Simulation summary

With r2SCAN, we obtain for YTiTaO6 (yttrium titanium tantalum oxide) [P-31c, No. 163] a G-modulus of 79.1 GPa, an E of 205 GPa, a Poisson's ratio ν of 0.30, a density of 6.14 g cm⁻³, a bulk modulus of elasticity of 160 GPa and an elastic anisotropy index Aᵁ of 0.63.
With r2SCAN, we obtain for Eu2MoO4(AsO4) [I-4] a magnetic moment per atom of 1.1 μ_B/atom.
Calculations on KBa2P5O15 [Pc, No. 7] with r2SCAN yield an elastic constant C46 of 3.5 GPa.
With r2SCAN+rVV10 shifted to the HSE06 gap, we obtain for Na3UGe2Se6 [C2/m, No. 12] a refractive index at 589 nm normal to the ab plane of 2.87, a n(589 nm) at 11° from the b axis of 3.54 and a n(589 nm) at 11° from the a axis of 3.58.
Calculations on Ta2Sb2S7 [Imm2, No. 44] with r2SCAN+rVV10 yield a G-modulus of 22.0 GPa, an E of 51.1 GPa, a Poisson's ratio ν of 0.16, a density of 4.92 g cm⁻³, a bulk modulus of elasticity of 14.2 GPa and an elastic anisotropy index Aᵁ of 4.6.
Calculations on ordered CaMg0.5Zn2.5 [Cmcm, No. 63] with r2SCAN yield an unscreened intraband plasma energy of 4.51 eV, a minimum Drude plasma frequency over polarization directions of 3.53 eV, a lowest plasmon frequency of 11.09 eV, a quasi-static Q_LSPR (−ε_1/ε_2) at 633 nm of 1.2, an opaque-surface solar absorptance α_sol of 25 % and a VLT (10 nm film) of 35 %.
With r2SCAN, we obtain for Hf3Ir2Ga3 [P-62m, No. 189] a distance between the nearest hafnium and iridium atoms of 2.71 Å and a distance between the nearest iridium and gallium atoms of 2.84 Å.
Calculations on K2Ca3Si3O10 [C2/c, No. 15] with r2SCAN yield a calculated minimum vertical gap between the valence and conduction bands of 5.71 eV.
Calculations on MnInAlSe4 [I-4, No. 82] with r2SCAN+rVV10 shifted to the HSE06 gap yield a calculated E_onset − E_g of 0.09 eV, a threshold energy for direct absorption of 10 per micrometer of 3.31 eV, a direct-transition absorption coefficient α(589 nm) of 0.00 per μm and an ideal solar cell efficiency for a 0.5 μm thick absorber with direct absorption only of 9.5 %.
Calculations on ScBe3As3 [R-3, No. 148] with r2SCAN yield an electron effective mass for density of states calculations of 1.9 m0, a N_c at room temperature of 6.7e+19 per cm³, a ΔE to next CB of 0.28 eV, an effective mass (holes) of 0.23 m0, a density of states effective mass of holes of 0.48 m0 and a N_V (300 K) of 8.4e+18 per cm³.
Calculations on Hf4SnSi [P4/mcc] with r2SCAN yield a NN Si–Si separation of 2.71 Å, a NN Sn–Sn separation of 2.71 Å and a distance between the nearest hafnium and silicon atoms of 2.78 Å.
Calculations on ScPt2In2 [Pmmn, No. 59] with r2SCAN yield a bulk modulus B_0 of 119 GPa.